Task: estimate the DFT-r2SCAN result for LaRh6GeAs3 (P-6m2).
Answer: real relative permittivity (n² − k²) at 633 nm 8.3 and absorptive part ε$_{2}$ of the complex permittivity for 633 nm light 24

Task: estimate the DFT-r2SCAN result for AlIrNiMn (F-43m).
Answer: real relative permittivity (n² − k²) at 633 nm -1.8 and absorptive part ε$_{2}$ of the complex permittivity for 633 nm light 21

Q: What does DFT-r2SCAN give for Pt$_{2}$Mg$_{4}$Ca (P4$_{2}$/mnm)?
A: The real relative permittivity (n² − k²) at 633 nm is -12 and the absorptive part ε$_{2}$ of the complex permittivity for 633 nm light is 16.

Q: What does DFT-r2SCAN give for Sc5AgZn4 (P4/mmm)?
A: The real relative permittivity (n² − k²) at 633 nm is 0.12 and the absorptive part ε$_{2}$ of the complex permittivity for 633 nm light is 15.

Task: estimate the DFT-r2SCAN result for BiPdNb (I4/mmm).
Answer: real relative permittivity (n² − k²) at 633 nm -2.1 and absorptive part ε$_{2}$ of the complex permittivity for 633 nm light 15

Task: estimate the DFT-r2SCAN result for LaScCu10 (Pmmm).
Answer: real relative permittivity (n² − k²) at 633 nm -4.8 and absorptive part ε$_{2}$ of the complex permittivity for 633 nm light 10

Task: estimate the DFT-r2SCAN result for AuPd$_{2}$Ta (Pmmm).
Answer: real relative permittivity (n² − k²) at 633 nm 5.8 and absorptive part ε$_{2}$ of the complex permittivity for 633 nm light 21

Task: estimate the DFT-r2SCAN result for Ag$_{2}$CaSr (Pmma).
Answer: real relative permittivity (n² − k²) at 633 nm -9.2 and absorptive part ε$_{2}$ of the complex permittivity for 633 nm light 10

Task: estimate the DFT-r2SCAN result for SnPd$_{6}$Ba$_{2}$Ge (C2/m).
Answer: real relative permittivity (n² − k²) at 633 nm 1.8 and absorptive part ε$_{2}$ of the complex permittivity for 633 nm light 16

Q: What does DFT-r2SCAN give for AgRhSc$_{2}$ (P4/mmm)?
A: The real relative permittivity (n² − k²) at 633 nm is -2.9 and the absorptive part ε$_{2}$ of the complex permittivity for 633 nm light is 7.1.

Task: estimate the DFT-r2SCAN result for InCu$_{2}$Pd$_{8}$ (C2/m).
Answer: real relative permittivity (n² − k²) at 633 nm -9.9 and absorptive part ε$_{2}$ of the complex permittivity for 633 nm light 19

Q: What does DFT-r2SCAN give for Ti4Zn2In5 (P2/m)?
A: The real relative permittivity (n² − k²) at 633 nm is 2.6 and the absorptive part ε$_{2}$ of the complex permittivity for 633 nm light is 20.

Q: What does DFT-r2SCAN give for DyCoGa5 (P4/mmm)?
A: The real relative permittivity (n² − k²) at 633 nm is 8.2 and the absorptive part ε$_{2}$ of the complex permittivity for 633 nm light is 23.

Q: What does DFT-r2SCAN give for ZnAuSc$_{2}$ (P4/mmm)?
A: The real relative permittivity (n² − k²) at 633 nm is -2.0 and the absorptive part ε$_{2}$ of the complex permittivity for 633 nm light is 11.

Task: estimate the DFT-r2SCAN result for Sn$_{2}$PdMgBa (P4/nmm).
Answer: real relative permittivity (n² − k²) at 633 nm 0.85 and absorptive part ε$_{2}$ of the complex permittivity for 633 nm light 11

Q: What does DFT-r2SCAN give for In$_{3}$Hf (I4/mmm)?
A: The real relative permittivity (n² − k²) at 633 nm is 19 and the absorptive part ε$_{2}$ of the complex permittivity for 633 nm light is 42.

Q: What does DFT-r2SCAN give for orthorhombic DyNi₄Si (Cmmm, no. 65)?
A: The real relative permittivity (n² − k²) at 633 nm is -7.4 and the absorptive part ε$_{2}$ of the complex permittivity for 633 nm light is 17.

Task: estimate the DFT-r2SCAN result for Rh2PtCu (R3m).
Answer: real relative permittivity (n² − k²) at 633 nm -22 and absorptive part ε$_{2}$ of the complex permittivity for 633 nm light 23

Q: What does DFT-r2SCAN give for rhombohedral Sc₄Ru₂PdIn (R3̄m, no. 166)?
A: The real relative permittivity (n² − k²) at 633 nm is 1.8 and the absorptive part ε$_{2}$ of the complex permittivity for 633 nm light is 12.

Task: estimate the r2SCAN+U+rVV10 result for CoCs$_{2}$Br$_{4}$Cl$_{2}$ (Immm).
Answer: real relative permittivity (n² − k²) at 633 nm 2.4 and absorptive part ε$_{2}$ of the complex permittivity for 633 nm light 0.42

Task: estimate the DFT-r2SCAN result for Ga$_{2}$Sc$_{3}$ (I4/mcm).
Answer: real relative permittivity (n² − k²) at 633 nm -2.9 and absorptive part ε$_{2}$ of the complex permittivity for 633 nm light 19

Task: estimate the DFT-r2SCAN result for Mg$_{5}$Ca$_{2}$P$_{3}$N$_{2}$ (I4/mmm).
Answer: real relative permittivity (n² − k²) at 633 nm 4.5 and absorptive part ε$_{2}$ of the complex permittivity for 633 nm light 0.60

Q: What does DFT-r2SCAN give for Al$_{3}$CuPt$_{4}$Ca$_{2}$ (P-4m2)?
A: The real relative permittivity (n² − k²) at 633 nm is -8.8 and the absorptive part ε$_{2}$ of the complex permittivity for 633 nm light is 17.

Task: estimate the DFT-r2SCAN result for Y$_{6}$TeS$_{12}$ (R-3).
Answer: real relative permittivity (n² − k²) at 633 nm 4.6 and absorptive part ε$_{2}$ of the complex permittivity for 633 nm light 2.8